Simulation summary

C₆F₁₂Te₂ in P2₁/c, monoclinic
functional: DFT (r2SCAN)
E_f: -1.30 eV/atom

NaAg15Cd8Si8S32 in P1, (100) surface
functional: DFT (r2SCAN)
specific surface energy: 0.28 J m⁻²

mayenite electride (Al₇Ca₆O₁₆)
functional: DFT (r2SCAN)
shear modulus μ: 54 GPa
Young's modulus E: 138 GPa

HT-GePtTi in Pnma, orthorhombic, (100) face
functional: DFT (r2SCAN)
specific surface energy: 1.87 J m⁻²

Ca₇O₄₈Pt₂₄Sn in Cmmm, orthorhombic
functional: hybrid DFT (HSE06)
computed VBM–CBM gap: 0.00 eV

half-Heusler MgAuSn in F-43m, (110) surface
functional: DFT (r2SCAN)
specific surface energy: 0.90 J m⁻²

CaIn₃ in Pm3̄m, cubic, (100) face
functional: r²SCAN+rVV10
specific surface energy: 0.80 J m⁻²

Ag₈ClIn₈Se₈Te₇ in C2, monoclinic
functional: DFT-PBEsol
net spin moment: 0.00 μB per atom

BeCd₃S₄ in I4̄2m, tetragonal
functional: DFT (r2SCAN)
shear modulus μ: 25 GPa
Young's modulus E: 66 GPa

Bi₂O₄Sr in C2/m, monoclinic, F replacing O (F_O)
functional: the study of a defect in HSE06 (with r²SCAN+rVV10's lattice and size correction)
acceptor transition level of the defect above the valence band maximum (HSE06): 3.18 eV
HSE06 ionization energy of the deepest defect level, measured from the nearer band edge: 0.60 eV
dopant donor level below the CBM (HSE06): 0.60 eV

MnMo₂Se₄ in C2/m, monoclinic, (201̄) face
functional: r²SCAN+rVV10
remark: about 0.4 eV less on a face of like energy
electron affinity (semilocal DFT): 4.27 eV
ionization energy (IE) calculated with a semilocal XC functional: 4.58 eV

AgCs₂S₄Ta in Fddd, orthorhombic
functional: r²SCAN+rVV10
D_calc: 4.46 g/cm^3
energy relative to competing phases: -13 meV per atom
cohesion energy: 4.43 eV/atom